We ran r²SCAN on a Te vacancy paired with As incorporated on the Te sublattice in zinc-blende CdTe (charge +1, atom: Cd with 1 As at 2.54 Å and 2 Te at 2.81 Å, 2.5 Å from the defect) and found that its ground-state partial charge on cadmium from Bader analysis is 0.53 e and its change in Cd Bader charge relative to the perfect crystal is -0.07 e.